Simulation summary

Formula  Symmetry  Theory  Result
KMg4As3  R-3m  r²SCAN+rVV10  mean Bader effective charge QB of K 0.77 e; mean Bader effective charge QB of Mg 1.58 e; mean Bader effective charge QB of As -2.36 e
Ag2AlSbSe4  P1  r²SCAN+rVV10  density-of-states mass of conduction electrons 0.92 m₀; effective density of states in the conduction band at 300 K 2.2e+19 per cm³; E_CB2 − E_CB1 0.66 eV; mh 0.87 m₀; hole density-of-states effective mass 1.5 m₀; valence band effective density of states Nv at 300 K 4.5e+19 per cm³
SnAg2Sr5  #140  DFT-r2SCAN  reflectance at a wavelength of 450 nm 46 %; reflectance at a wavelength of 550 nm 52 %; reflectance at a wavelength of 633 nm 56 %; reflectance at a wavelength of 650 nm 57 %
PrKS2  #166  r²SCAN+rVV10  mh (∥ ab) 0.71 m₀; effective hole mass along the crystallographic c axis 3.1 m₀
C13H13F2IN2  P-1  r²SCAN+rVV10  average electron effective mass 4.70 m₀
Bi3SeCl7  #156  r²SCAN+rVV10  EFG tensor eigenvalue Vzz for Bi -36.8 ×10²¹ V/m²; Bi-site field-gradient asymmetry parameter 0.05; magnitude of e²qQ/h at the Bi site 375 MHz; maximum bismuth nuclear quadrupole resonance (NQR) frequency 62.5 MHz; EFG tensor eigenvalue Vzz for Se 0.98 ×10²¹ V/m²; Se-site field-gradient asymmetry parameter 0.00
GaIn5Mg  #123  DFT-r2SCAN  shortest In–Ga distance 2.94 Å; shortest Mg–In distance 3.19 Å
RuLiF6  #148  DFT-r2SCAN  electron effective mass in the ab plane 22 m₀; electron effective mass along the c axis 14 m₀